Formula, Space group, Case, Theory, Remark, Result
free pair of neutral palladium and gold atoms, -, "lowest state found, referenced to the free atoms", scalar-relativistic LDA, not checked against measurements, potential energy of interaction with the atoms 0.9 Å apart 444.5 eV; potential energy of interaction with the atoms 1 Å apart 276.3 eV; potential energy of interaction with the atoms 1.1 Å apart 176.0 eV; potential energy of interaction with the atoms 1.2 Å apart 112.9 eV; potential energy of interaction with the atoms 1.3 Å apart 72.36 eV; potential energy of interaction with the atoms 1.4 Å apart 45.50 eV
CuAl2, I4/mcm, "vacancy-mediated migration of Mg, on the Al sublattice, in a pair with one Al vacancy", DFT (r2SCAN), not checked against measurements; an upper bound; activation energies built on it missed their lab check, "in-plane migration barrier, (110) plane 1.06 eV; upper bound on the 3D migration barrier 1.47 eV; highest saddle-point energy for solute jumps, relative to the most stable solute–vacancy pair 0.78 eV"
O3 on hydroxylated β-Ga2O3(010) with 5.8 nm⁻² terminal and 5.8 nm⁻² bridging OH, -, "not dissociated, surface concentration 0.73E14 cm-2", RPBE-D3//r2SCAN+rVV10, not checked against measurements, adsorption energy (negative if bound) -0.21 eV
"dried amorphous SiO2, with strained, exposed Si and 1.4 free OH per nm²", -, "surface Si atom (bonded to 3 O, and to O of the adsorbate; 1.0 Å below the adsorbate-free surface's top heavy atom) beside reacted acetic acid (split into C2H3O2 (on Si) and H (on O)), coverage 0.69 per nm²", PBEsol ΔSCF on r2SCAN+rVV10 geometries, "its lab check passed, but had no case like this; one small patch, and a learned potential made the glass; the surface is metastable, as it has a lower form; other products may be lower", Si 2p3/2 XPS binding energy referred to the vacuum level of the surface before adsorption and calibrated to a single measured peak 109.32 eV; ΔEB(Si 2p3/2) relative to the substrate line 0.75 eV
"amorphous mixed oxide of indium, gallium and zinc in the atomic proportions 2:1:1", -, "O atom (bonded to 2 In and 1 Zn at 1.96 to 2.07 Å), defect-free, melt-quenched sample 2", DFT (r2SCAN), such values missed their lab check; a learned potential made the glass, ¹⁷O QCC (C_Q) 5.14 MHz; EFG asymmetry parameter η 0.59
polar orthorhombic (Pca21) HfO2 with Ti on 6.25% of the cation sites, -, "(001) film at -3% biaxial strain, one quasi-random Hf30Ti2O64 cell, uniform polarization reversal through the tetragonal structure", HSE06 on r2SCAN+rVV10 geometries, "the tetragonal structure is no minimum here, so the path may pass by others", calculated energy band gap (at the transition state) 4.72 eV
bare W(110), -, "(cyclopentadienyl)tris(dimethylamido)hafnium adsorbed on a full inhibitor layer of butylamine (bound by BuNH2 → C4H10N* + ½ H2; 6.1 per nm²), less one molecule per cell,, 1.48 nm² cell, gas at 10 Pa", transition-state theory on rev-vdW-DF2//r2SCAN+rVV10, not checked against measurements; with estimated vibrations, "log10 θ_mol,eq (fractional, non-reactive) at 250 °C -10.0"
FeB-type HfSi, -, "relaxed using the r2SCAN functional, b the shortest axis and a the longest", hybrid DFT (HSE06), -, "product of bulk resistivity and electron mean free path for current along a, with constant mean free path 34.0 ×10⁻¹⁶ Ω m²; (ρ₀λ)_b, constant mean free path 30.3 ×10⁻¹⁶ Ω m²; ρ₀λ product along c (constant mean free path approximation) 35.3 ×10⁻¹⁶ Ω m²; resistivity times electron mean free path (same λ for all states, from the directional mean of the conductivity) 33.1 ×10⁻¹⁶ Ω m²"
one V atom on defect-free freestanding single-layer 1H-MoSe2, -, -, r2SCAN+rVV10, not checked against measurements; the top is a crossing of two electronic states; a trap on the path costs more to leave; assumes that the spin changes freely, out-of-plane migration barrier through the layer from the landing site 1.22 eV
InGaZnO4 (amorphous), -, "O atom (bonded to 3 In and 1 Ga at 1.90 to 2.56 Å), defect-free, melt-quenched sample 5", LAK on r2SCAN geometries, such values missed their lab check; a learned potential made the glass, ¹⁷O QCC (C_Q) -2.04 MHz
gas-phase dissociative ionization e⁻ + Al(tBu) → Al⁺ + tBu + 2 e⁻, -, -, PBE0-D3(BJ)//ωB97X-D3(BJ), not checked against measurements, thermodynamic energy threshold E_thr at 0 K 8.38 eV
initially unpassivated iridium (100) surface with hydrogen adsorbed to an areal density of 3.4 atoms/nm², -, 1.18 nm² surface cell, r2SCAN+rVV10, -, "Q_Bader (mean, before modification) of surface Ir that ends up bonded to 2 added H -0.06 e; final-state mean Bader charge of surface iridium bonded to 2 added H 0.08 e; starting mean length of the surviving Ir–Ir back bonds at surface Ir to which 2 added H will be bonded 2.673 Å; post-modification average Ir–Ir back-bond distance (unbroken bonds) at surface Ir sites with 2 added H 2.696 Å"